- Zr3CoAu5Al3 (Imm2): r²SCAN+rVV10 heat of formation -0.56 eV/atom
- wurtzite-derived beryllium silicon nitride: DFT-PBEsol heat of formation -1.34 eV/atom
- Ba2IrZnO6 (No. 225): DFT-r2SCAN (remark: not the ground state) heat of formation -2.00 eV/atom
- Heusler LiIrGa$_2$: DFT (LDA) heat of formation -0.51 eV/atom
- KBa2InBr6 (R3): DFT-HSE06 heat of formation -2.00 eV/atom
- Cs4Sn4Br5Cl7 (Pm): DFT-PBEsol heat of formation -1.43 eV/atom
- Mg$_2$PdAl (P6$_3$/mmc): DFT-r2SCAN heat of formation -0.51 eV/atom
- PtPd6Au (Fm-3m): GAM heat of formation -0.03 eV/atom
- MoV$_2$B$_6$ (P6/mmm): DFT-HSE06 (remark: doubtful: it includes the strain energy of another functional's geometry) heat of formation -0.63 eV/atom
- Cd$_2$HgZnSe$_2$S$_2$ (Pmm2): MACE-MPA-0 (machine-learned potential) heat of formation -0.54 eV/atom
- chalcopyrite CuTlTe$_2$: SCAN+rVV10 (remark: doubtful: it includes the strain energy of another functional's geometry) heat of formation -0.10 eV/atom; vs lab value: CuTlTe2 (phase not stated): formation enthalpy -72.6 kJ/mol, or -0.188 eV/atom (298 K, EMF)
- K2GaF5 (P4/mmm): r²SCAN+D3(BJ)-ATM heat of formation -3.06 eV/atom